DFT results

| Compound | Space group | Method | Remark | Mixing enthalpy with respect to P21/m PbSO3 and P21/m SrSO3 [meV/atom] |
|---|---|---|---|---|
| SrPbS2O6 | Pm | DFT-LDA | doubtful: it includes the strain energy of another functional's geometry | 0.549 |